compound, symmetry, system, functional, remark, result, experiment
C2H12Ga2N2, P21/c, +0.75% shear strain between [001] and [010], HSE06+D3, -, theoretical smallest direct gap 6.117 eV; energy relative to the unstrained cell -0.047 meV/atom; shear stress 0.079 GPa, -
zinc-blende Si0.5Sn0.5, -, biaxially strained by +1.5% in the (111) plane, PBEsol+SOC, doubtful: the gap is so narrow that the bands may be crossed or inverted, theoretical smallest direct gap 0.193 eV, -
Ag2CdSiSe2Te2, "Fmm2, #42", -, HSE06 hybrid DFT, -, theoretical smallest direct gap 1.044 eV, -
CH4N2Se, "P4/nmm, #129", 1 GPa, evGW0@r²SCAN, -, theoretical smallest direct gap 6.736 eV, -
C7H8O2Te, "P-1, #2", uniaxial strain ε = -1.5% along [010], HSE06+D3, -, "theoretical smallest direct gap 2.981 eV; energy relative to the unstrained cell 0.270 meV/atom; uniaxial stress, positive in tension -0.346 GPa", -
LuSe2, "C2/m, #12", -, rSCAN, -, theoretical smallest direct gap 1.654 eV, -
Cs2Na2HfSe4, "C222, #21", with the lattice vectors of Cs2Na2HfTe4, AM05, -, theoretical smallest direct gap 2.672 eV, -
ordered Mg0.5Hg0.5Te, "Pmn21, #31", uniaxial strain ε = +1.5% along [010], TPSSh, -, theoretical smallest direct gap 1.267 eV, -
aluminium nitride (AlN), -, -, HSE06 hybrid DFT, -, theoretical smallest direct gap 5.618 eV; hole mass (harmonic mean over directions) 0.670 m_e, band gap 6.0 eV (direct)
dicesium cerium hexachloride (Cs2CeCl6), "P-3m1, #164", -, r2SCAN meta-GGA, -, theoretical smallest direct gap 1.843 eV, -
Ba3ZnP2O, P4/mmm, at 3 GPa, evGW@r²SCAN, -, theoretical smallest direct gap 1.422 eV, -
FeSbSe, "P21/c, #14", biaxially strained by +2.4% in the (001) plane, HSE06 hybrid DFT, -, "theoretical smallest direct gap 1.421 eV; energy relative to the unstrained cell 16.63 meV/atom; mean in-plane stress, positive in tension 6.040 GPa", -